YIn3Sb2Te6 (Cm) was studied in optB88-vdW (remark: doubtful: it includes the strain energy of another functional's geometry), where its energy of mixing from InYTe2 and InSbTe2 in the R3m structure equals 8.342 meV/atom.